According to r2SCAN, the (001) surface of Ru2Ni (Cmcm) (6.3 Å film) has an E_surf of 2.53 J m⁻². At the HISS level, Ti2Ag(101) surface (No. 139) (8.4 Å film) (remark: doubtful: it includes the strain energy of another functional's geometry) shows an E_surf of 2.15 J m⁻². At the r2SCAN level, Ti4NbGa3(100) surface (No. 139) (8.7 Å film) shows an E_surf of 1.95 J m⁻². According to r2SCAN, Al2Ge2O7(001) surface (No. 15) (4.6 Å film) has an E_surf of 1.59 J m⁻². At the optPBE-vdW level, InSn(11-20) surface (No. 187) (19.4 Å film) (remark: doubtful: it includes the strain energy of another functional's geometry) shows an E_surf of 0.50 J m⁻². According to PBEsol, the (110) surface of RuCuGa2 (P4/mmm) (8.8 Å film) has an E_surf of 1.31 J m⁻². At the PBEsol level, Pt4Ag(110) surface (No. 12) (7.8 Å film) shows an E_surf of 2.07 J m⁻². At the EAM (force field) level, the (100) surface of FePtCu2 (I-4m2) (7.4 Å film) shows an E_surf of 2.14 J m⁻². At the HSE06 level, In2ZrCl6(001) surface (No. 12) (11.5 Å film) (remark: doubtful: it includes the strain energy of another functional's geometry) shows an E_surf of -0.01 J m⁻². At the r2SCAN level, La6PSb5(010) surface (No. 12) (13.5 Å film) shows an E_surf of 0.97 J m⁻². At the GAM level, the (11-20) surface of MgZn3Te4 (P3m1) (8.7 Å film) (remark: doubtful: it includes the strain energy of another functional's geometry) shows an E_surf of 0.17 J m⁻². At the r2SCAN level, the (11-20) surface of La5NS4 (R-3m) (7.9 Å film) shows an E_surf of 1.07 J m⁻². At the HISS+SOC level, TiIrCuAl(110) surface (No. 216) (4.3 Å film) (remark: doubtful: it includes the strain energy of another functional's geometry) shows an E_surf of 2.02 J m⁻². At the PBEsol level, Co2NiCu2(110) surface (No. 107) (6.9 Å film) shows an E_surf of 2.40 J m⁻². According to PBEsol, Cd4HgS4Se(010) surface (No. 8) (6.2 Å film) has an E_surf of 0.40 J m⁻². According to PBEsol, the (100) surface of CaAl2Te4 (P4/nbm) (4.0 Å film) has an E_surf of 0.23 J m⁻². According to PET-MAD-S 1.6 (machine-learned potential), NaSnF2Br(001) surface (No. 11) (7.7 Å film) has an E_surf of 0.24 J m⁻². At the SOGGA level, Mg2CdHgTe4(11-20) surface (No. 156) (11.4 Å film) (remark: doubtful: it includes the strain energy of another functional's geometry) shows an E_surf of 0.26 J m⁻². At the r2SCAN level, Mo2CoNi2Si4(10-10) surface (No. 164) (13.0 Å film) shows an E_surf of 1.86 J m⁻². According to vdW-DF-C09, the (110) surface of HfTiMoNi (P4mm) (6.7 Å film) has an E_surf of 2.64 J m⁻². At the LDA level, a (100)-oriented surface of zinc silicate (Zn2SiO4) (No. 121) (11.8 Å film) (remark: doubtful: it includes the strain energy of another functional's geometry) shows an E_surf of 1.05 J m⁻². According to r2SCAN+rVV10+SOC, RbK2I3(010) surface (No. 71) (10.7 Å film) (remark: doubtful: it includes the strain energy of another functional's geometry) has an E_surf of 0.15 J m⁻². According to r2SCAN, La3Al2Sn2(010) surface (No. 71) (9.1 Å film) has an E_surf of 1.16 J m⁻². According to LDA, LaTl5Te4(110) surface (No. 12) (8.9 Å film) (remark: doubtful: it includes the strain energy of another functional's geometry) has an E_surf of 0.38 J m⁻². According to PET-OMAD-S (machine-learned potential), the (010) surface of NaBH3 (P-1) (12.7 Å film) has an E_surf of 0.23 J m⁻². At the r2SCAN level, AgIn3(11-20) surface (No. 187) (9.7 Å film) (remark: doubtful: the cells may differ in a second way, such as a distortion that only some of them made, so their differences needn't come from the stated change) shows an E_surf of 0.30 J m⁻². According to vdW-DF2, Mg2PtSn(110) surface (No. 123) (4.4 Å film) has an E_surf of 0.59 J m⁻². At the HSEsol level, a (100)-oriented surface of selenium (Se) (No. 63) (12.4 Å film) (remark: doubtful: it includes the strain energy of another functional's geometry) shows an E_surf of 0.06 J m⁻². Measurements on Se (P3121) find a mean surface energy of 0.291 J/m² (sessile drop). At the PBEsol level, NaCl-type gallium(II) telluride(110) surface (4.1 Å film) shows an E_surf of 0.32 J m⁻². At the MACE-MPA-0 (machine-learned potential) level, Ca3CuN2O(110) surface (No. 123) (9.8 Å film) shows an E_surf of 0.61 J m⁻². At the SOGGA level, InAl4P3Sb2(11-20) surface (No. 160) (4.1 Å film) (remark: doubtful: it includes the strain energy of another functional's geometry) shows an E_surf of 0.57 J m⁻². According to r2SCAN, a (110)-oriented surface of rubidium aluminate (RbAlO2) (No. 122) (4.0 Å film) has an E_surf of 1.22 J m⁻².